Calculated properties

| Crystal | Space group | Theory | Result | expt. |
|---|---|---|---|---|
| 2H-WTe₂ | - | r2SCAN+rVV10 | ρ 9.46 g/cm^3; formation energy with respect to competing phases 30 meV per atom; cohesive energy Ec 4.55 eV atom⁻¹ | WTe2 (orthorhombic, Pmn21): density 9.43 g/cm³ (298 K) |
| yttrium magnesium germanide Y₂MgGe₂ | P4/mbm, no. 127 | r2SCAN, from the Fermi surface | mean plasma frequency 2.62 eV | - |